Simulation summary

PtSeTe (11-20) surface (space group P3m1, trigonal), t_film = 3.9 Å by PBE => electron affinity 4.14 eV
Sb2SSeTe (space group P21/m), (010) surface, 4.1 Å film by PBEsol => electron affinity 3.65 eV
α-quartz SiO2 (space group P3221), (0001) surface, 5.5 Å film by PBE+D3 => electron affinity 4.65 eV; vs expt.: SiO2 (amorphous): electron affinity 0.9 eV (300 K, approximate)
2H-InCuO2 (11-20) surface (space group P6_3/mmc, hexagonal), t_film = 5.0 Å by PBE => electron affinity 4.39 eV
ZnHgSe2 (11-20) surface (space group P3m1, trigonal), t_film = 4.1 Å by r2SCAN => electron affinity 3.75 eV
BiSbSe2Te, nanosheet by RPBE+D3 => electron affinity 4.49 eV
zinc-blende SiGe (110) surface, hydrogen-terminated film, 11.8 Å thick by optB88-vdW => electron affinity 3.53 eV
γ-GaSe (space group R3m), sheet, 1 layer by r2SCAN+D3(BJ) => electron affinity 3.49 eV; vs expt.: GaSe (phase not stated): electron affinity 3.35 eV